Compound, System, Functional, Remark, Result
c-In2O3, "gallium-molybdenum pair (Ga_In–Mo_In), in its lowest form at each charge", HSE06 hybrid DFT, the supercell may bias an open shell's anisotropy; its two charges lie on unlike sites or axes; a charge isn't stable at this strain; not checked against measurements, "defect level (+2/+1) above Ev with +2% biaxial strain in the (001) plane, in the energetically preferred orientation 2.483 eV"
diamond-cubic Ge, "niobium on a lattice site (Nb_Ge), in its lowest form at each charge", HSE06 hybrid DFT, a charge isn't stable at this strain, "defect level (0/-1) above Ev with +2% biaxial strain in the (001) plane, in the energetically preferred orientation -0.010 eV"